orthorhombic ZrNiSi (Pnma, orthorhombic) | DFT-r2SCAN | formation energy: -0.94 eV per atom